Computed values

A (001)-oriented surface of orthorhombic Al2CoHf (Cmcm) (6.6 Å film) was studied in DFT (PBEsol), where its density of states within about 0.2 eV of the Fermi level equals 0.740 states/eV per atom.